DFT results

1. monoanion [Zr(HPO$_{4}$)$_{2}$(OH)(H$_{2}$O)$_{2}$]⁻ in water solution, pentagonal bipyramidal, singlet, ligand bound by 4 phosphoryl O, protonated at phosphoryl O ×2; ligand, in any protonation state: phosphate: ωB97M-V/SMD//B3LYP-D4 with no outer waters Zr partial atomic charge (IAO) 1.69 e, mean IAO partial charge per coordinated HPO$_{4}$ -1.32 e, average IAO charge per water ligand 0.17 e, OH ligand charge (IAO) -0.41 e, q$_{IAO}$(most positive H) 0.442 e